DFT results

1. amorphous SiO$_2$ surface with an OH density of 4.1 nm⁻², reaction O-H* + AlMe3 → O-AlMe2* + CH4 (AlMe3 = trimethylaluminium) at a full inhibitor layer of acetic acid (bound by AcOH + OH* → C2H3O2* + H2O; 3.4 per nm²), less one molecule per cell,, 1.45 nm² supercell, gas pressure 10 Pa: transition-state theory on HSE06-D3(BJ)//r2SCAN+rVV10 (remark: not checked against measurements; one patch of a glass that a learned potential made; the slab has a lower form; with estimated vibrations) log10 of net reaction events per site per second at 150 °C, disregarding competing reactions 4.1, log10 of net reaction events per site per second at 250 °C, disregarding competing reactions 3.3, log10 of net reaction events per site per second at 350 °C, disregarding competing reactions 2.6